Calculated properties

Calculations on a Zn atom (bonded to 4 O; 3.65 Å from the defect) at an O vacancy holding one H (charge -1; as H on metal; the missing O was bonded to 2 Ga and 1 Zn; nearest metals Zn at 1.4 Å, Ga at 1.4 Å, Ga at 2.0 Å, Zn at 3.4 Å and Zn at 3.7 Å) in amorphous InGaZnO4 cooled from the melt at 3 K/ps with LAK on r²SCAN geometries (remark: such values missed their lab check; a learned potential made the glass; it may ionize in a larger cell; metals trap two of the electrons, and in HSE06 such forms are almost never as stable as charge +1) yield a zinc-67 quadrupolar coupling C_Q of 28.1 MHz.